First-principles data

LiV2F7 [Immm] by r2SCAN+rVV10 (remark: the magnetic order is undecided) => magnetic moment 0.40 μB/atom
CsVCl3 [Pm-3m, cubic] by r2SCAN+rVV10 => magnetic moment 0.00 μB/atom